Within PBEsol, the band of the Si-O stretch of OH bonded to Si (mixed with the motion of the slab's own bonds; 4 modes per cell) at the reacting site after the step O-HfCl3* + glycol → O-HfCl2(OCH2CH2OH)* + HCl (earlier: HfCl4 binds at O-H and loses Cl as HCl) on Q³ α-cristobalite SiO$_2$(101) surface (4.9 SiOH nm⁻²) (computational cell 1.6 nm² in area) (remark: not checked against measurements; another conformer than in r2SCAN+rVV10; the product may have lower forms) is found to have an I$_{IR}$ per cell (E ⊥ surface) of 63 km/mol.